{"compound": "gaseous PMe2(iPr)⁺", "system": "doublet, cation of: isopropyldimethylphosphine", "method": "ωB97X-D3(BJ)", "minimum P–C distance between central atom and ligand [angstrom]": 1.790, "longest centre–ligand distance r_max(P–C) [angstrom]": 1.809, "narrowest C–P–C angle [degrees]": 112, "widest C–P–C angle [degrees]": 114}